| Formula | Symmetry | System | Functional | Remark | Result |
|---|---|---|---|---|---|
| IGZO | P2/m | Li incorporated on the Zn sublattice neighboring N incorporated on the O sublattice, with its cations ordered, on the O site with 2 Ga + 2 Zn neighbours at a mean 2.03 Å, net spin 2 μB at charge +2 and 1 μB at charge +1, in a metastable form at charge +2 | DD-r2SCAN | one charge is never the lowest (negative U) | double donor level (+/2+) above Ev 1.50 eV; double donor level (+/2+) below Ec 2.58 eV |
| alpha-gallium oxide | - | Co incorporated on the Ga sublattice | HSE06 hybrid DFT | less sure for a partly filled d or f shell; the host's gap may be too narrow; this method missed its lab check | donor level (0/+) above Ev 1.16 eV; donor level (0/+) below Ec 3.47 eV; acceptor level (−/0) above Ev 2.55 eV; acceptor level (−/0) below Ec 2.08 eV |
| InAl3As4 | P-43m | interstitial W, an ordered alloy | DD-RSH-CAM | a lower state may be missing; spin-orbit coupling matters here, and is left out; less sure for a partly filled d or f shell; a charge may not be stable; this method missed its lab check | triple donor level (2+/3+) above Ev 0.21 eV; triple donor level (2+/3+) below Ec 2.04 eV |
| rutile MgF2 | P42/mnm | Bi on Mg's site | HSE06 hybrid DFT | spin-orbit coupling matters here, and is left out; the host's gap may be too narrow | donor level (0/+) above Ev 6.90 eV; donor level (0/+) below Ec 2.56 eV; acceptor level (−/0) above Ev 8.12 eV; acceptor level (−/0) below Ec 1.35 eV; double acceptor level (2−/−) above Ev 8.69 eV; double acceptor level (2−/−) below Ec 0.78 eV |